r2SCAN on HSE06 geometries run on rutile (titania), Ru_Ti defect, charge -1, spin 1/2, about D2h symmetry, nucleus: O with 2 Ti at 1.93 to 1.94 Å and 1 Ru at 2.00 Å, 2.0 Å from the atom with the most spin, mean of 2 alike finished: CQ(¹⁷O) = -2.93 MHz, integrated spin magnetization in the atom's Voronoi volume = 0.046 electrons
r2SCAN run on amorphous multicomponent oxide with In, Ga and Zn cations in a mole ratio of 1:3:2, Ga atom (bonded to 4 O; 3.70 Å from the defect) at an O vacancy (charge 0; the missing O was bonded to 1 In and 2 Zn; nearest metals Zn at 1.8 Å, In at 1.8 Å, Zn at 1.8 Å, In at 3.4 Å and In at 3.4 Å) (remark: such values missed their lab check; a learned potential made the glass) finished: gallium-71 quadrupolar coupling C_Q = 26.6 MHz, electric field gradient asymmetry parameter = 0.51
HSE06+rVV10 on r2SCAN+rVV10 geometries run on one V atom on unsupported 1H-MoS₂ monolayer with three S columns removed around a single ring (remark: the same calculation in r2SCAN+rVV10 missed its lab check) finished: −ΔE_ads at the most stable site, relative to the free atom = 4.34 eV, energy at the top of the pass-through barrier, relative to the atom far from the sheet = -2.88 eV, energy at the most stable site relative to an adatom on the pristine sheet = -2.33 eV, energy at the top of the pass-through path measured from the adatom state on the pristine monolayer = -0.87 eV
HSE06 run on rhombohedral bismuth(III) telluride, Feᵢ defect (remark: a lower state may be missing; spin-orbit coupling matters here, and is left out; less sure for a partly filled d or f shell; this method missed its lab check) finished: (+2/+1) thermodynamic transition level above the valence band edge = 0.84 eV, (+2/+1) thermodynamic transition level below the conduction band edge = 0.02 eV
HSE06 run on wurtzite AlN (space group P63mc), Ti on Al's site next to Y on Al's site, charge -1, spin 1, about Cs symmetry, nucleus: Ti with 5 N at 2.04 to 2.69 Å, part of the defect and with the most spin (remark: transition-metal guests' couplings missed their lab check; much of the isotropic part may be the PAW potential's error; the orbital term is left out, and may be large) finished: ⁴⁷Ti isotropic hyperfine coupling constant = 30.2 MHz
harmonic transition-state theory on RPBE//rev-vdW-DF2 run on Si₃H₈* → SiH₃SiHSiH₃* + H* step on Si-terminated TaSi₂(10-12) at a N(CH₃)₂ precoverage of 3.9 nm⁻², A = 1.53 nm² (remark: an adsorbed state may be short-lived; it may split as it lands; the saddle has no imaginary mode on a rigid slab; the layer rearranges into a higher form than its reference, and a lower one may exist; the saddle is mainly another motion than the bond's breaking; the reactant is unbound in this method, so this means little) finished: log10 of the rate constant of the forward reaction in s⁻¹ at 200 °C = -9.7, log10 of the rate constant of the forward reaction in s⁻¹ at 300 °C = -6.4, log10 of the rate constant of the forward reaction in s⁻¹ at 400 °C = -4.1
PBEsol run on cobalt disilicide (space group Fm-3m, #225), randomly distributed substitutional Ar on Co sites, 17% of Co sites, equivalent to 5.8 per 100 total lattice sites (remark: the lattice partly rebuilt itself on relaxing; a cell changed shape, which a film might not allow) finished: g(EF), electronic density of states per atom at the Fermi level = 0.28 states/(eV atom)
TASK on r2SCAN+rVV10 geometries run on HfS2 (P-3m1) with P on 1.04% of the S sites (3.1×10²⁰ cm⁻³), neutral dopants periodically arranged in the layered bulk, cell fixed to the undoped r2SCAN+rVV10 one, spin-orbit interaction omitted (remark: not checked against measurements) finished: computed mean energy of the minority-spin P p level in the gap relative to the VBM = 0.60 eV, computed bottom of the minority-spin phosphorus p level in the gap above the valence band edge = 0.58 eV, computed upper band edge of the in-gap P p level (minority spin) above the VB edge = 0.62 eV, filling of the minority-spin P p level in the gap = 0.0 %, localisation on P of the minority-spin P p defect level in the gap = 37 %
LDA run on Ti-doped monoclinic Hf₀.₅Zr₀.₅O₂ (P21/c) with 12.5% of cation sites substituted, epitaxial constraint: polar phase (111), biaxial strain +2%, orientation of lowest energy for this phase, 1 SQS, Hf₁₄Zr₁₄Ti₄O₆₄ (remark: not checked against measurements) finished: mean static relative permittivity at constant strain = 22.3, static ε^S33 in the film frame, long axis at ~55° and twofold axis at ~55° to the film normal, normal within the obtuse monoclinic angle = 23.4, orientationally averaged ε∞ = 5.60, smallest principal component of the clamped static dielectric tensor = 17.6, second-largest principal static permittivity at constant strain = 24.5, highest principal static k value at fixed strain = 24.6
r2SCAN on r2SCAN+rVV10 geometries run on 2H-WS₂ (P63/mmc) substitutionally doped with fluorine to 3.7×10²⁰ cm⁻³ (1% of the sulfur sites), no SOC, bulk layered, periodic neutral dopants at the undoped r2SCAN+rVV10 lattice constants, m site (remark: not checked against measurements; another form is close in energy, and other methods may prefer it) finished: energy of the conduction valley at 0.25 along K→H above the CBM, undoped host = 0.169 eV
PBEsol on HSE06 geometries run on diamond cubic silicon, Siᵢ-Bi_Si, charge 0, spin 1/2, about Cs symmetry, nucleus: Bi with 5 Si at 2.53 to 3.06 Å, part of the defect and with the most spin (remark: the isotropic part lacks core polarization) finished: ²⁰⁹Bi isotropic hyperfine parameter a = -396 MHz, b for ²⁰⁹Bi (A∥ = a + 2b) = 347 MHz
HSE06 run on monoclinic hafnia, V_O-Lu_Hf, ground-state structure at each charge state q (remark: the supercell may bias an open shell's anisotropy; its two charges lie on unlike sites or axes; not checked against measurements) finished: (+1/0) charge transition level above the VBM at -1.5% hydrostatic volume change = 3.898 eV, (+1/0) charge transition level above the VBM at +1.5% hydrostatic volume change = 3.939 eV, (+1/0) charge transition level above the VBM at -2% biaxial strain in the (001) plane = 3.944 eV, (+1/0) charge transition level above the VBM at +2% biaxial strain in the (001) plane = 3.941 eV, thermodynamic transition level ε(+1/0) relative to the valence band maximum, uniaxial stress along [100] giving -1% strain = 3.937 eV, thermodynamic transition level ε(+1/0) relative to the valence band maximum, uniaxial stress along [100] giving +1% strain = 3.890 eV
LAK on r2SCAN geometries run on amorphous gallium zinc oxide with an atomic Ga:Zn ratio of 1:2, Zn atom (bonded to 4 O; 2.52 Å from the defect) at interstitial H (charge +1; as a hydroxyl; nearest metals Zn at 2.3 Å, Zn at 2.5 Å, Ga at 2.6 Å, Zn at 2.8 Å and Ga at 2.9 Å) (remark: such values missed their lab check; a learned potential made the glass; includes a lasting rearrangement of the glass) finished: QCC C_Q for Zn-67 = -12.2 MHz
LDA on rescaled PBEsol geometries run on nickel (space group Fm-3m, #225), non-close-packed step running along [11-2] on the (111) surface, no reconstruction, monolayer-high (remark: the same calculation in r2SCAN+rVV10 missed its lab check) finished: step energy ratio β/β_B (per unit length, B = close-packed step with a triangular microfacet) = 1.18, isolated-ledge energy per unit length extrapolated from vicinal surfaces with 4.9–12.2 Å wide terraces = 214.0 meV/Å
transition-state theory on rev-vdW-DF2//r2SCAN+rVV10 run on clean W(110), reaction Me* + H* → CH4 (ligand's removal by adsorbed hydrogen; following CH4 → Me* + H*), surface supercell of 1.13 nm² (remark: not checked against measurements) finished: log k (base 10, s⁻¹) relative to an intermediate as the starting state, T = 100 °C = -7.2, log k (base 10, s⁻¹) relative to an intermediate as the starting state, T = 200 °C = -2.6, log k (base 10, s⁻¹) relative to an intermediate as the starting state, T = 300 °C = 0.5, log k (base 10, s⁻¹) relative to an intermediate as the starting state, T = 400 °C = 2.6
r2SCAN+rVV10 run on clean InAs(110), neutral Zn atom on In's site, 1.57 nm² cell finished: top-layer Zn Bader charge = 0.52 e, q_Bader(Zn), second atomic layer = 0.56 e, q_Bader(Zn), third atomic layer = 0.59 e, Bader charge of the Zn atom in the fourth atomic layer = 0.60 e, Bader charge of Zn in the fifth subsurface layer = 0.60 e